{"formula": "Cs2GeBrI5", "sg": "I4mm", "case": "on the lattice of Cs2SnBrI5", "xc": "GGA-PBEsol", "mean nearest-neighbor separation [Å]": 2.993, "mean bond length between the Ge site and its 6 nearest neighbours [Å]": 2.724}
{"formula": "alpha-FeSO4", "xc": "GGA-PBE", "remark": "doubtful: the gap is so narrow that the bands may be crossed or inverted", "theoretical E_gap [eV]": 0.03}
{"formula": "Fe2PtPd", "sg": "Cmmm", "case": "at 4 GPa", "xc": "GGA-PBEsol", "mean atomic volume [Å³/atom]": 13.1}
{"formula": "PtS2", "case": "two-dimensional (2D) nanosheet, +1% biaxial strain in its plane", "xc": "GGA-PBE", "remark": "doubtful: the k-points may have missed a band edge, or a crossing of bands", "me* [m0]": 0.38}
{"formula": "In6GaSb7", "sg": "#160", "case": "+0.8% biaxial strain in the (0001) plane", "xc": "GGA-PBE", "εzz (z normal to the (0001) plane) [%]": -0.434}
{"formula": "β-AlNi", "case": "+4.5% biaxial strain in the (111) plane", "xc": "PET-MAD-S 1.6 (machine-learned potential)", "remark": "without LO-TO splitting", "ω_max(Γ) [cm⁻¹]": 314}
{"formula": "ordered Mg0.8Zn0.2O", "sg": "#12", "xc": "r²SCAN", "me* [m0]": 0.34}
{"formula": "ordered Cd0.5Zn0.5S", "sg": "#156", "case": "+4.5% biaxial strain in the (11-20) plane, other dimensions held", "xc": "GGA-PBEsol", "theoretical E_gap [eV]": 0.92}